Calculated properties

r²SCAN+D4 predicts that Ga2Ge2TeSe in R3m has a V/N of 26.0 Å^3/atom.
r²SCAN, of the electrons alone, at long wavelengths gives chalcopyrite lithium indium telluride a linear birefringence of 0.079 and an index of refraction of 2.539.
DFT-r2SCAN predicts that the (011) surface of CoNiB in Fmmm has a γ_surf of 2.61 J/m².
DFT-r2SCAN predicts that Sc4As2Se3 in Immm has a density ρ of 4.63 g/cm^3, an E_compound − E_competing phases of 27 meV per atom and an E_coh per atom of 5.04 eV/atom.
r²SCAN+rVV10 predicts that Sc2O in Pn-3m has a highest nuclear quadrupole resonance frequency of ⁴⁵Sc of 12.10 MHz.
DFT-r2SCAN gives the (0001) face of InTiS2 in P63/mmc a γ_surf of 0.26 J/m².
r²SCAN+rVV10 gives Ag7TlSe in P4/nmm a total magnetic moment per atom of 0.00 Bohr magnetons per atom.
r²SCAN, for one domain at 0 K predicts that Zn16Zr15TiN32 in P1 has a magnitude of the longitudinal piezoelectric coefficient d_33 along c of 199.4 pC/N.
DFT-r2SCAN predicts that La2NiGe6 in Cmce has a total magnetic moment per atom of 0.00 Bohr magnetons per atom.
DFT-HSE06 gives Na3CrF6 in Ia-3 a HSE06 frequency of the most intense IR mode of 499 cm^-1, an IR intensity of the strongest mode (HSE06) of 1088 km/mol per formula unit, a ΣI_IR/V (all modes, HSE06) of 14.68 km/mol per Å³, a HSE06-calculated ratio of the strongest infrared line's strength to the summed strength of all lines of 56 % and an ω_max(Γ) in HSE06 without LO-TO splitting of 533 cm^-1.
r²SCAN+U gives Hg2TiO4 in Fddd a total magnetic moment per atom of 0.00 Bohr magnetons per atom.
DFT-r2SCAN gives NaAgGeS3 in Cc a modulus of rigidity (G) of 10 GPa and a Young's modulus E of 28 GPa.